{"compound": "hydrogen-terminated silicon (100)-(2×1) with one hydrogen atom at each end of every dimer", "system": "band of the Si-H stretch of SiH bonded to three Si (5 modes per cell) at the reacting site before the step Si-H* + Hf(MeCp)2Me(OMe) → Si-Hf(MeCp)2(OMe)* + CH4, A_cell = 1.2 nm²", "method": "PBEsol", "harmonic wavenumber (intensity-weighted mean) [cm-1]": 2097}